DFT results

compound  case  method  remark  isotropic ⁷³Ge hyperfine constant [MHz]  ⁷³Ge axial hyperfine parameter b (defined by A∥ = a + 2b) [MHz]
m-ZrO2  Ge_Zr, charge -1, spin 1/2, about C1 symmetry, nucleus: Ge with 3 O at 1.84 to 1.87 Å, part of the defect and with the most spin  PBEsol on HSE06 geometries  this charge is never the stable one; the isotropic part lacks core polarization  -949  -12.9